{"formula": "NiSi (MnP-type), (011) twin boundary, S on Ni site", "case": "area per solute atom of 0.66 nm²", "xc": "RPBE", "remark": "not checked against measurements", "minimum segregation energy over all sites, relative to a substitutional site in bulk NiSi (negative if bound) [eV]": -0.25}